amorphous WO3, reaction W-O + H2S → W-SH + H-O of one molecule with one W-O bond, at one 2.02 Å bond picked as typical, with the attacked W bonded to 5 O, and the leaving O to 2 W at an angle of 170° to the bond, in the product by r2SCAN+rVV10 (remark: a learned potential made the glass; other bonds change too; its cells are open ones, with large voids; the attacked bond doesn't fully break) => d(W–O) between the attacked and leaving atoms 2.24 angstrom, W–S distance (attacked atom to the molecule's S) 2.33 angstrom, r(S_mol···H_transferred) 3.10 angstrom, separation between the departing oxygen and the hydrogen being transferred 0.97 angstrom
amorphous In-Ga oxide (In:Ga = 1:1), O atom (bonded to 1 In and 2 Ga at 1.88 to 2.23 Å), defect-free, quenched sample 5 by HSE06 on r2SCAN geometries (remark: such values missed their lab check; a learned potential made the glass) => ¹⁷O NMR quadrupolar coupling parameter C_Q 5.26 MHz
TiN(100) (clean surface), N atom (in C2H6N; bonded to 2 C, and to Ti of the surface) of the adsorbed product of the step ZrCp(NMe2)3 → Zr(C5H5)(NMe2)2* + NMe2*, surface concentration Γ = 0.86 nm⁻² by r2SCAN+rVV10 (remark: the program warned about the relaxation's electronic state; the product may have lower forms) => bonded N–C distance 1.44 angstrom, nitrogen–titanium bond distance to the surface 2.01 angstrom, vertical offset Δz from the highest non-H atom of the pre-adsorption surface 2.1 angstrom
amorphous 5:1:6 indium-gallium-zinc oxide, O atom (bonded to 1 In, 1 Ga and 1 Zn; 3.70 Å from the defect) at interstitial H (charge -1; as a hydroxyl; nearest metals Zn at 2.3 Å, Zn at 2.4 Å, Zn at 2.5 Å, In at 2.9 Å and Zn at 2.9 Å) by r²SCAN (remark: not checked against measurements; a learned potential made the glass; it may ionize in a larger cell; metals trap two of the electrons, and in HSE06 such forms are almost never as stable as charge +1; includes a lasting rearrangement of the glass; without the cell's charged background, about 0.2 eV higher per unit of positive charge; with the core hole its sign may differ) => initial-state O 1s core-level shift (CLS) from the mean O binding energy in the defect-free film 0.33 eV, ΔE_B(O 1s, initial state) with respect to the same site in the defect-free cell -0.11 eV
amorphous 3:2:1 indium-gallium-zinc oxide, In atom (bonded to 4 O; 3.29 Å from the defect) at an O vacancy holding one H (charge +1; as H on metal; the missing O was bonded to 1 In, 2 Ga and 1 Zn; nearest metals Ga at 1.9 Å, In at 2.4 Å, Zn at 2.5 Å, Ga at 2.6 Å and Ga at 3.5 Å) by HSE06 on r2SCAN geometries (remark: such values missed their lab check, which had only other elements; a learned potential made the glass) => indium-115 quadrupolar coupling C_Q 303 MHz
Si(100)-(2×1), with one F on each dimer atom, Zr atom (in C9H17N2Zr; bonded to 2 N and 5 C, and to 2 F of the surface) of reacted ZrCp(NMe2)3 (split into C9H17FN2Zr (with F from the slab, on F) and C2H6N (on Si)), coverage 0.85 per nm² by r2SCAN ΔSCF on r2SCAN+rVV10 geometries (remark: its lab check passed, but had no case like this; its calibration, in a metal, may not carry over; other products may be lower; less sure for a transition metal in a compound) => Zr 3d5/2 BE (vs. E_vac of the adsorbate-free surface, one-point calibration to experiment) 186.44 eV
a-Ga₂O₃, O atom (neighbours Ga at 1.83 Å (which has 4 O), Ga at 1.89 Å (5 O), Ga at 2.14 Å (5 O); 1.59 Å from the defect) at an O vacancy (charge +2; the missing O was bonded to 3 Ga; nearest metals Ga at 1.4 Å, Ga at 2.0 Å, Ga at 2.3 Å, Ga at 2.7 Å and Ga at 3.3 Å) by r²SCAN (remark: such values missed their lab check; a learned potential made the glass) => ¹⁷O NMR quadrupolar coupling parameter C_Q 6.23 MHz, EFG asymmetry parameter η 0.56
amorphous In-Ga-Zn oxide (In:Ga:Zn = 2:3:1), In atom (with a share of the trapped electrons; neighbours O at 2.12, 2.14, 2.16 and 2.42 Å; nearest metal Ga at 2.80 Å; 2.63 Å from the defect) at interstitial H (charge -1; as a hydroxyl; nearest metals Zn at 2.4 Å, Zn at 2.5 Å, In at 2.6 Å, Ga at 2.9 Å and Ga at 3.3 Å) by r²SCAN (remark: not checked against measurements; a learned potential made the glass; metals trap two of the electrons, and in HSE06 such forms are almost never as stable as charge +1; includes a lasting rearrangement of the glass; without the cell's charged background, about 0.2 eV higher per unit of positive charge; with the core hole its sign may differ) => initial-state In 1s core-level shift (CLS) from the mean In binding energy in the defect-free film 0.17 eV, ΔE_B(In 1s, initial state) with respect to the same site in the defect-free cell 0.01 eV
layered hexagonal (held flat) AlN with Be on 25% of the cation sites and Ti on 25% of the cation sites, stress-free, one quasi-random Al24Be12Ti12N48 cell by GGA-PBEsol (remark: not checked against measurements) => energy difference from the wurtzite phase, E − E_wurtzite 73.6 meV per formula unit
cubic ordered Mg₀.₂₅Zn₀.₇₅Se in P4̄3m, platinum substituting for zinc, ordered alloy, at the chemical-potential limit that minimizes the defect formation energy, μ_Pt = -0.21 eV and μ_Zn = -1.12 eV referenced to the elements by r2SCAN with HSE06 band edges (remark: an unsure finite-size correction; not checked against measurements) => energy of formation for net charge +3 with the electron chemical potential at the VBM 1.79 eV
Co(CO)₃(NO)(ads) on (Co,Si)-terminated CoSi(100) with CH₃(ads) already present at 5.1 nm⁻², supercell area of 1.17 nm² by r2SCAN+rVV10//rev-vdW-DF2 (remark: the same calculation in rev-vdW-DF2 missed its lab check on clean surfaces; the surface itself rearranges; the layer rearranges into a higher form than its reference, and a lower one may exist; an adsorbed state may be short-lived; the slab's lower magnetic state isn't used) => surface binding energy of the adsorbate, E_b (negative if bound) -2.56 eV
zinc oxide, copper substituting for zinc next to sodium substituting for zinc, charge 0, spin 1, about Cs symmetry, nucleus: O with 1 Cu at 1.93 Å and 3 Zn at 1.99 to 2.02 Å, 1.93 Å from the atom with the most spin by HSE => ¹⁷O HFC principal value A_ii (lowest in magnitude) 3.25 MHz, intermediate-magnitude principal value of the ¹⁷O hyperfine tensor -7.91 MHz, oxygen-17 hyperfine interaction tensor eigenvalue farthest from zero -9.73 MHz, A_iso^core(¹⁷O) 6.92 MHz
adatom of vanadium on free-standing monolayer 2H-WS2 by dielectric-dependent range-separated hybrid r2SCAN (remark: such values missed their lab check) => transition level ε(+/0) measured from the VBM 1.61 eV, transition level ε(+/0) measured down from the CBM 1.32 eV, ε(+1/0) − E_vac -4.82 eV, transition level ε(0/−) measured from the VBM 3.03 eV, transition level ε(0/−) measured down from the CBM -0.10 eV, ε(0/-1) − E_vac -3.40 eV
Cl-adsorbed Rh(100) (θ = 3.5 Cl/nm², initially adsorbate-free surface), 1.15 nm² supercell by r2SCAN+rVV10 (remark: its electronic state is in doubt) => q_Cl from Bader charge analysis, averaged over added Cl with 4 Rh in the first coordination shell -0.44 e, average Cl–Rh distance for added Cl with 4 bonded Rh neighbours 2.499 angstrom
α-Ga2O3 (R-3c) with In on 3.12% of the Ga sites (1.3×10²¹ cm⁻³), periodic array of neutral dopants, at the undoped r2SCAN lattice, no spin-orbit coupling by LAK on r2SCAN geometries (remark: not checked against measurements) => ΔE_VBM (doped minus undoped, host cores aligned) -0.003 eV, unfolded spectral weight of the valence band maximum 98 %, atom-projected weight of In at the valence band edge E_V 1.9 %, conduction-band shift ΔE_c relative to the undoped crystal, aligned at the host cores 0.009 eV, spectral weight retained by the conduction band edge 100 %, In-projected weight of the conduction-band edge 2.8 %
wurtzite AlN with 8.33% Fe on the cation sublattice, fully relaxed, single Al₄₄Fe₄N₄₈ SQS, single domain by HSE (remark: the same calculation in r2SCAN+rVV10 missed its lab check) => piezoelectric coefficient d33 5.4 pm/V, piezoelectric coefficient d31 -2.2 pm/V, piezoelectric coefficient d15 -2.5 pm/V, effective piezoelectric coefficient d33,f of a clamped film along c 4.01 pm/V
gaseous SbOCl, name: chlorooxoantimony by binary-encounter-Bethe (BEB) theory on G0W0 levels//ωB97X-D3(BJ) (remark: not checked against measurements) => total electron impact ionisation cross-section at 100 eV 9.01 Å², total electron impact ionisation cross-section at 200 eV 7.03 Å², total electron impact ionisation cross-section at 500 eV 4.06 Å², total electron impact ionisation cross-section at 1000 eV 2.44 Å²
α-alumina in R3̄c, nitrogen substituting for oxygen next to silicon substituting for aluminum, charge +1, spin 1/2, about C1 symmetry, nucleus: O with 1 Si at 1.77 Å and 3 Al at 1.91 to 2.09 Å, 2.7 Å from the atom with the most spin by r2SCAN on HSE06 geometries (remark: in a test radical the isotropic part was over 25% off the all-electron value) => ¹⁷O hyperfine coupling (A_xx + A_yy + A_zz)/3 -4.41 MHz, anisotropic part b of the ¹⁷O hyperfine interaction (A∥ = a_iso + 2b) -3.40 MHz
slab of orthorhombic Hf₀.₅Zr₀.₅O₂ between the (001) faces of two tungsten electrodes, W atom (bonded to 1 F at 2.20 Å and 7 W at 2.60 to 3.28 Å; bonded to the added F; in the electrode's outer plane that the polarization points towards) at F on O's site (2.1 Å into the orthorhombic Hf0.5Zr0.5O2 from the electrode's outer plane that the polarization points towards) in a stack by PBEsol ΔSCF on r2SCAN geometries (remark: atoms' shifts narrowly missed their lab check; one small model of the interface) => W 4f7/2 BE (vs. E_F, calibrated to one measured line) 30.90 eV, shift in the tungsten 4f binding energy from its average in the interior of the electrode in the structure without the defect -0.14 eV, initial-state component of the W 4f binding-energy shift, referenced to the average peak position inside the electrode in the defect-free structure 0.04 eV, final-state contribution to the W 4f core-level shift relative to the mean line inside the electrode without the defect -0.18 eV
Rh_i in amorphous Hf₂Si₂O₅N₂, charge: +1, configurational average over supercells by HSE06 on r2SCAN geometries (remark: not checked against measurements; a learned potential made the glass) => energy barrier to migrate 10 Å from the most stable site 2.04 eV
4H-silicon carbide, scandium substituting for silicon next to a native carbon interstitial, 4H polytype, charge -2, spin 1/2, on the quasi-cubic site of Si, about Cs symmetry, nucleus: C with 4 Si at 1.85 to 1.90 Å, 2.89 Å from the atom with the most spin, mean of 2 alike by r2SCAN on HSE06 geometries => Voronoi spin population of the atom 0.011 electrons
Ge dangling bond with three Ge back-bonds in the near-interface region of Ge(001) covered by GeO₂, 1.5 Å into the Ge from interface 2, total charge 0, reaction: Ge-H + HF → Ge-F + H2 by HSE (remark: one path at one site in one model; not checked against measurements) => transition-state energy relative to the isolated neutral passivated site and gas-phase HF 1.88 eV, product-state energy referenced to the isolated neutral passivated defect and gaseous HF 0.23 eV, energy of the separated products relative to the separated reactants -0.05 eV
gas-phase reaction of Pt(PF₃)₃ with CH₄ giving the oxidative-addition product PtH(CH₃)(PF₃)₃ by ωB97M-V//ωB97X-D3(BJ) => Eckart tunneling coefficient of the highest-lying transition state at 100 °C 1.5, Eckart tunneling coefficient of the highest-lying transition state at 200 °C 1.3, Eckart tunneling coefficient of the highest-lying transition state at 300 °C 1.2, Eckart tunneling coefficient of the highest-lying transition state at 400 °C 1.1
amorphous In-Zn oxide (In:Zn = 1:2), mean spectrum of 8 random O atoms, defect-free, quenched sample 7, 1 eV broadening, energy scale calibrated to ZnO's measured peak by r2SCAN with a full core hole (remark: such values missed their lab check; a learned potential made the glass) => O K-edge onset energy (σ = 0.25 Mb) 531.72 eV, centroid energy of the O K-edge absorption spectrum between 528 and 548 eV 538.37 eV, O K-edge NEXAFS peak position (1st of 2) 534.1 eV, position of the 2nd of 2 oxygen K-edge absorption peaks 537.5 eV